Crystal	Space group	Case	Functional	Remark	γ_surf [J/m²]
monoclinic LaPt2Ge2	P21/c	(102) surface	r2SCAN meta-GGA	-	1.22
CdHf4N3	P63/mmc	(10-10) surface	r2SCAN meta-GGA	-	1.94
La3LuSe6	Pnnm	(210) surface	r2SCAN meta-GGA	may be polar	0.75
CaGa(HPO4)(PO4)·2H2O	P21	(001) surface, alternate slab termination	r2SCAN+rVV10	perhaps lowered by a distortion	0.63
Sr4GeN4	P21/c	(110) surface	r2SCAN meta-GGA	-	0.89
BaTa2O6	Pbam	(100) surface	r2SCAN meta-GGA	-	0.88
Sc2Ta3Ge4	Pnma	(011) surface	r2SCAN meta-GGA	-	1.92
MgHgSeS	P3m1	(11-20) surface	r2SCAN+rVV10	-	0.42
ZrNiIr	Imma	(010) surface, spin-paired calculation	r2SCAN meta-GGA	-	2.26
PdGeTe4	P2/m	(111) surface	r2SCAN+rVV10	-	0.45
Sc2Ir5AlB2	P4/mbm	(111) surface	r2SCAN meta-GGA	-	2.60
BaCu3Al2	Cmmm	(010) surface	r2SCAN meta-GGA	-	0.70